Calculated properties

Task: estimate the r2SCAN+rVV10 result for the reaction HfCp(NMe2)3 → Hf(C5H5)(NMe2)2* + NMe2* (HfCp(NMe2)3 = (cyclopentadienyl)tris(dimethylamido)hafnium) at a full inhibitor layer of trimethylamine (bound by NMe3 → C3H8N* + ½ H2; 3.2 per nm²), less one molecule per cell, on bare Ru(0001) (1.57 nm² cell) (remark: not checked against measurements; an unconfirmed saddle; the inhibitors move aside, over an unknown barrier).
Answer: transition-state energy relative to the separated reactants 0.70 eV, ΔE‡ (from the adsorbed state) 1.78 eV and ΔE_TS = E_TS(with inhibitor) − E_TS(without inhibitor), best site on each surface 3.19 eV

Q: What does optB88-vdW//r2SCAN+rVV10 give for the reaction N-[C3H7Cl2Si]* + Ru(EtCp)2 → N-Ru(EtCp)* + [C3H7Cl2Si]EtCp (Ru(EtCp)2 = bis(ethylcyclopentadienyl)ruthenium) at a full inhibitor layer of trichloro(propyl)silane (bound by Si(nPr)Cl3 + H* → SiC3H7Cl2* + HCl; 2.6 per nm²) on a-Si₃N₄ slab terminated by NH₂ (4.3 nm⁻²) and NH (4.3 nm⁻²) (in-plane cell area 1.16 nm²) (remark: not checked against measurements; from a constrained structure, not a true saddle; its edge-sharing tetrahedra may be unusually reactive; one patch of a glass that a learned potential made; the slab has a lower form)?
A: The transition-state energy relative to the separated reactants is 5.05 eV and the ΔE‡ (from the adsorbed state) is 6.23 eV.

Q: What does optB88-vdW//r2SCAN+rVV10 give for the reaction O-H* + MoO2Cl2 → O-MoO2Cl* + HCl at a full inhibitor layer of (dimethylamino)trimethylsilane (bound by SiMe3(NMe2) + H* → SiC3H9* + C2H7N; 2.8 per nm²) on a-SiO₂ with a surface OH coverage of 4.1 per nm² (in-plane cell area 1.45 nm²) (remark: not checked against measurements; one patch of a glass that a learned potential made; the slab has a lower form)?
A: The transition-state energy relative to the separated reactants is 0.72 eV, the ΔE‡ (from the adsorbed state) is 1.29 eV, the energy of the adsorbed products relative to the separated reactants is 0.05 eV and the overall energy change of reaction from isolated reactants to isolated products is 0.28 eV.

Q: What does r2SCAN+rVV10 give for the reaction [C4H10O3P]H* + Mo(NtBu)2(NMe2)2 → [C4H10O3P]Mo(NtBu)2(NMe2)* + HNMe2 (Mo(NtBu)2(NMe2)2 = bis(tert-butylimido)bis(dimethylamido)molybdenum) at a full inhibitor layer of butylphosphonic acid (bound by BuPO3H2 → PC4H10O3* + ½ H2; 5.4 per nm²) on clean W(110) (in-plane cell area 1.48 nm²) (remark: not checked against measurements; from a constrained structure, not a true saddle)?
A: The transition-state energy relative to the separated reactants is 4.85 eV and the ΔE‡ (from the adsorbed state) is 5.57 eV.

Q: What does rev-vdW-DF2//r2SCAN+rVV10 give for the reaction Mo(C6H6)2 → Mo(C6H6)* + C6H6 at a full inhibitor layer of (dimethylamino)trimethylsilane (bound by SiMe3(NMe2) + H* → SiC3H9* + C2H7N; 2.7 per nm²), less one molecule per cell, on a-Al₂O₃ with a surface OH coverage of 7.2 per nm² (in-plane cell area 1.11 nm²) (remark: not checked against measurements; a structure isn't fully relaxed; from a constrained structure, not a true saddle; one patch of a glass that a learned potential made; the slab has a lower form; the true top may be higher)?
A: The transition-state energy relative to the separated reactants is 0.66 eV and the ΔE_TS = E_TS(with inhibitor) − E_TS(without inhibitor), best site on each surface is -0.41 eV.